Compound	Space group	Case	Functional	Remark	Energy of formation [eV]
Hf₁₂ZrAl₃	P4/mmm, no. 123	neutral Zr-on-Al antisite (ZrAl) (site 2 of 2), relative to the pure elements, supercell of 32 atoms	r²SCAN	-	1.7
CaPd₂Sn	P6₃/mmc, no. 194	neutral missing Pd atom (VPd), relative to the pure elements, supercell of 32 atoms	r2SCAN+rVV10	-	1.1
YPt₃Ga₄	P4/mmm, no. 123	neutral missing Pt atom (VPt) (8-fold site), relative to the pure elements, supercell of 32 atoms	SOGGA	doubtful: it includes the strain energy of another functional's geometry	2.1
LaRhSi₂	P2₁/m, no. 11	neutral missing La atom (VLa), relative to the pure elements, supercell of 32 atoms	HSE	doubtful: it includes the strain energy of another functional's geometry	4.1
ScCu2Si2	I4/mmm	neutral Cu vacancy, 25-atom cell, from the pure elements	PET-OMat-S (machine-learned potential)	-	1.0
Cd₆STe₅	P3m1, no. 156	neutral F interstitial (Fᵢ), relative to the pure elements, supercell of 36 atoms	SevenNet-l3i5 (machine-learned potential)	-	-2.4
Rh₃Zn₂Al	Cmmm, no. 65	neutral missing Zn atom (VZn) (site 3 of 3), relative to the pure elements, supercell of 36 atoms	r2SCAN+SOC	doubtful: it includes the strain energy of another functional's geometry	2.9
Y6Au5Sn	Cmmm	neutral Y vacancy (next to 7 Au, 1 Sn and 6 Y), 36-atom cell, from the pure elements	optPBE-vdW	doubtful: it includes the strain energy of another functional's geometry	1.6